Simulation summary

According to AK13, zinc-blende cadmium oxide (at a pressure of 9 GPa) has a calculated smallest direct gap of 0.954 eV. As measured, CdO (Fm-3m) at ambient pressure has a smallest direct gap of 2.3 eV (approximate).